amorphous In-Ga-Zn-O (In:Ga:Zn = 1:1:2), Ga atom (bonded to 4 O; to 5 O without the defect; 2.49 Å from the defect) at an O vacancy holding two H (charge 0; as two H on metals; the missing O was bonded to 1 In, 1 Ga and 2 Zn; nearest metals In at 2.1 Å, Zn at 2.1 Å, Zn at 2.1 Å, Ga at 2.5 Å and Zn at 3.4 Å); DFT-r2SCAN (remark: such values missed their lab check; a learned potential made the glass); ⁷¹Ga quadrupole coupling C_Q (eQV_zz/h): -18.7 MHz; asymmetry parameter of the nuclear quadrupole interaction: 0.67
amorphous In-Ga-Zn-O (In:Ga:Zn = 1:3:6), Ga atom (bonded to 4 O; 2.58 Å from the defect) at an O vacancy holding one H (charge -1; as H on metal; the missing O was bonded to 1 In, 1 Ga and 2 Zn; nearest metals Zn at 1.5 Å, Ga at 1.7 Å, Zn at 2.0 Å, In at 2.6 Å and Ga at 3.5 Å); LAK on r²SCAN geometries (remark: such values missed their lab check; a learned potential made the glass; metals trap two of the electrons, and in HSE06 such forms are almost never as stable as charge +1; the sign means little, as η is near 1); ⁷¹Ga quadrupole coupling C_Q (eQV_zz/h): -22.1 MHz
amorphous indium gallium oxide with an atomic In:Ga ratio of 1:2, Ga atom (bonded to 5 O; 3.00 Å from the defect) at interstitial H (charge -1; as H on metal; nearest metals Ga at 1.8 Å, In at 2.0 Å, In at 2.1 Å, Ga at 3.0 Å and Ga at 3.6 Å); LAK on r²SCAN geometries (remark: such values missed their lab check; a learned potential made the glass; usually not the lowest form at this charge); ⁷¹Ga quadrupole coupling C_Q (eQV_zz/h): -10.0 MHz
amorphous In-Ga-Zn oxide (In:Ga:Zn = 1:4:1), Ga atom (neighbours O at 1.81, 1.87, 1.93, 2.03 and 2.05 Å; nearest metal Ga at 2.88 Å; 2.51 Å from the defect) at interstitial H (charge +1; as a hydroxyl; nearest metals Ga at 2.5 Å, Ga at 2.5 Å, Ga at 2.8 Å, Ga at 2.8 Å and In at 3.0 Å); DFT-r2SCAN (remark: such values missed their lab check; a learned potential made the glass); ⁷¹Ga quadrupole coupling C_Q (eQV_zz/h): -22.2 MHz; asymmetry parameter of the nuclear quadrupole interaction: 0.01